formula	functional	remark	electronic reaction energy [eV]	reaction free energy with each gas at 1 bar (200 °C) [eV]	reaction free energy with each gas at 1 bar (300 °C) [eV]	reaction free energy with each gas at 1 bar (400 °C) [eV]
reaction 3 Rh(C2H4)2Cp(g) + 4 SiH4(g) → Rh3Si4(s) + 3 CpH(g) + 6 C2H4(g) + 13/2 H2(g)	optB88-vdW//rev-vdW-DF2	this method missed its lab check, putting depositions too far uphill	-4.29	-10.01	-11.13	-12.25
reaction MoOCl4(g) + 2 Si2Cl6(g) + 5 H2(g) → MoSi2(s) + SiCl4(g) + SiCl3OH(g) + 9 HCl(g)	r2SCAN+rVV10//rev-vdW-DF2	this method missed its lab check, putting depositions too far uphill	1.87	-0.21	-0.65	-1.08
reaction Rh(EtCp)(CO)2(g) → Rh(s) + cyclo[C(CHCH3)CHCHCHCH](g) + 2 CO(g) + 1/2 H2(g)	optB88-vdW//rev-vdW-DF2	this method missed its lab check, putting depositions too far uphill	2.43	0.44	0.07	-0.28
the reaction Ru(C2H5)Cp(CO)2(g) + 8 O2(g) → Ru(s) + 9 CO2(g) + 5 H2(g)	optB88-vdW//rev-vdW-DF2	this method missed its lab check, putting depositions too far uphill	-32.26	-35.44	-35.96	-36.50